{"compound": "substitutional Mn on the Sc site at the Σ5 (310)[001] symmetric tilt grain boundary in L1₂-ordered Al3Sc", "system": "Sc substitutional site, 3.7 Å off the boundary plane, 1 solute/1.06 nm²", "method": "r2SCAN", "remark": "not checked against measurements", "solute segregation energy, referenced to a substitutional site in bulk Al3Sc (negative values favour segregation) [eV]": -0.37}
{"compound": "Cl substituting for Sc at the coincidence interface of Al3Sc(111) with two sheets of graphene", "system": "substituting on the most compressed Sc site, one solute atom per 0.87 nm², matched at 3:16 surface cells, rotated by 30°, graphene strained by 1.8% and 1.8%", "method": "r²SCAN+rVV10", "remark": "not checked against measurements; an idealized interface, with no sites tried inside the graphene; the solute relaxes over 1 Å off that site", "solute segregation energy, referenced to a substitutional site in bulk Al3Sc (negative values favour segregation) [eV]": -0.68}
{"compound": "substitutional Cu on Al sites at the Al3Sc(111)/TiN(111) interface (Ti-terminated TiN)", "system": "solute on an Al site, 1.1 Å from the interface, 0.87 nm²/solute, 1:4 matched surface cells, rotated 0°, TiN strained by -3.4%/-3.4%", "method": "r2SCAN", "remark": "not checked against measurements; an idealized interface, with no sites tried inside the TiN", "solute segregation energy, referenced to a substitutional site in bulk Al3Sc (negative values favour segregation) [eV]": 0.53}
{"compound": "P_Sc substitutional defect at the coincidence interface between Al3Sc(111) and O-terminated SiO2(0001) (α-quartz)", "system": "substitutional at the Sc site under greatest compression, 0.87 nm² per solute, 3:4 supercell matching, rotation 30°, in-plane strain in SiO2 of 1.7% and 1.7%", "method": "r2SCAN", "remark": "not checked against measurements; an idealized interface, with no sites tried inside the SiO2; the partner has distorted; a lower structure may exist; the solute relaxes over 1 Å off that site", "solute segregation energy, referenced to a substitutional site in bulk Al3Sc (negative values favour segregation) [eV]": -3.16}
{"compound": "Si in place of an interfacial Sc atom in the Al3Sc(111)/Ru(0001) coincidence cell", "system": "interfacial solute density of one atom per 0.87 nm², 3:13 surface cells in coincidence at 16.1°, ruthenium layer strained by 2.7% and 2.7%", "method": "PBEsol", "remark": "not checked against measurements; an idealized interface, with no sites tried inside the Ru; the solute relaxes over 1 Å off that site", "E_seg at the most stable segregation site, relative to a substitutional site in bulk Al3Sc (negative if bound) [eV]": -1.69}
{"compound": "S substituting for Al at the metastable form of the coincidence interface of Al3Sc(111) with N-terminated wurtzite AlN(000-1)", "system": "one solute atom per 1.16 nm², matched at 4:13 surface cells, rotated by 13.9°, AlN strained by 3.2% and 3.2%", "method": "RPBE", "remark": "not checked against measurements; an idealized interface, with no sites tried inside the AlN; the clean interface may be only metastable; the solute relaxes over 1 Å off that site", "E_seg at the most stable segregation site, relative to a substitutional site in bulk Al3Sc (negative if bound) [eV]": -1.84}
{"compound": "S substituting for Al at the coincidence interface of Al3Sc(111) with Ti(0001)", "system": "one solute atom per 0.87 nm², matched at 1:4 surface cells, rotated by 0°, Ti strained by -1.6% and -1.6%", "method": "PBEsol", "remark": "not checked against measurements; an idealized interface, with no sites tried inside the Ti", "E_seg at the most stable segregation site, relative to a substitutional site in bulk Al3Sc (negative if bound) [eV]": -1.26}